Simulation summary

With r²SCAN, we obtain for HfZrMoPt [F-43m] a plasma frequency of 3.40 eV, a rms Fermi velocity of 4.72 ×10⁵ m/s and a resistivity times mean free path of 21.1 ×10⁻¹⁶ Ω m².
Calculations on Y3HfAs4 [Cmmm] with r²SCAN yield a colour CIELAB (L*) of 67, a colour CIELAB (a*) of -2, a colour CIELAB (b*) of -3 and a colour CIELAB (C*) of 3.
Calculations on SrAu2(SO4)4 [C2/m] with r2SCAN+SOC yield a valence spin splitting of 0.00 meV, a valence spin splitting coefficient α of 0.00 eV Å, a conduction spin splitting of 0.00 meV and a conduction spin splitting coefficient α of 0.00 eV Å.
With HSE06, we obtain for Fr2NpS3 [C2/c] a calculated least direct gap of 2.08 eV.
With r²SCAN, we obtain for Zr3PdAl3Ge2 [P-62m] a shear modulus of 47.2 GPa, a Young's modulus of 126 GPa, a Poisson ratio of 0.34, a density of 6.40 g/cm³, a hydrostatic bulk modulus of 130 GPa and a universal anisotropy index of 1.7.
With r²SCAN, we obtain for Ca3Ir4Si4 [Immm] a mean Bader basin volume (Ca) of 12.9 Å³, a mean Bader basin volume (Ir) of 26.6 Å³ and a mean Bader basin volume (Si) of 14.6 Å³.
With r2SCAN+rVV10, we obtain for Fr2YbInI6 [Fm-3m] a states at Fermi level with spin-orbit coupling of 0.80 per eV per atom.
With r²SCAN, we obtain for La4O4(PO4)Cl [Pmn2_1] a mean Bader basin volume (La) of 19.5 Å³, a mean Bader basin volume (P) of 2.8 Å³, a mean Bader basin volume (O) of 14.7 Å³ and a mean Bader basin volume (Cl) of 32.1 Å³.